Computed values

| Formula | System | Functional | Rh-Rh bond length (min) [Å] | Longest Rh-Rh bond distance [Å] | Rh–C(ads) bond length [Å] |
|---|---|---|---|---|---|
| clean (111) surface of rhodium | surface Rh atom (bonded to 9 Rh, and to C of the adsorbate; 0.1 Å above the adsorbate-free surface's top heavy atom; one of 2 alike) beside intact adsorbed benzotriazole, adsorbed at an areal density of 1.01/nm² | r²SCAN+rVV10 | 2.66 | 2.75 | 2.15 |